r2SCAN meta-GGA predicts that monoclinic TaNi3 has a cohesive energy of 5.82 eV per atom.
r2SCAN meta-GGA gives NaYTe4O10 in P4_2/nbc, tetragonal a cohesive energy of 4.36 eV per atom.
diffusion Monte Carlo gives GaSb (lattice parameters and atomic positions from r2SCAN+rVV10) a cohesive energy of 2.94 eV per atom. Experiment gives it a cohesive energy of 2.96 eV per atom (heats of formation).
r2SCAN meta-GGA predicts that Ru has a cohesive energy of 6.30 eV per atom. As measured, it has a cohesive energy of 640 kJ/mol (enthalpy of atomization).
r2SCAN+rVV10 gives β-Ti3Au a cohesive energy of 5.03 eV per atom.
r2SCAN meta-GGA predicts that KNb3O8 in Cmcm, orthorhombic has a cohesive energy of 6.42 eV per atom.
r2SCAN meta-GGA gives bcc Li a cohesive energy of 1.58 eV per atom. Experiment gives Li (Im-3m) a cohesive energy of 1.65 eV per atom (0 K).
r2SCAN meta-GGA predicts that 1T-VSe2 in P-3m1 has a cohesive energy of 4.08 eV per atom.
r2SCAN meta-GGA gives beta-Cs2SO4 a cohesive energy of 4.28 eV per atom.
diffusion Monte Carlo predicts that KBO2 in R-3c, rhombohedral (using the r²SCAN-relaxed structure) has a cohesive energy of 5.65 eV per atom.
r2SCAN meta-GGA gives C15 ZrFe2 in Fd-3m, cubic a cohesive energy of 5.21 eV per atom.
r2SCAN+rVV10 gives cristobalite-like BPO4 a cohesive energy of 6.06 eV per atom.
r2SCAN meta-GGA gives CaMn2O4 in Pbcm a cohesive energy of 5.34 eV per atom.
r2SCAN+rVV10 predicts that BaLa2In2Se7 in Pbam, orthorhombic has a cohesive energy of 4.63 eV per atom.
r2SCAN meta-GGA gives LiF a cohesive energy of 4.40 eV per atom. Experiment gives it a cohesive energy of 849 kJ/mol (298 K, enthalpy of atomization at 25 C).
r2SCAN meta-GGA gives Ta5Ge3 in I4/mcm, tetragonal a cohesive energy of 6.80 eV per atom.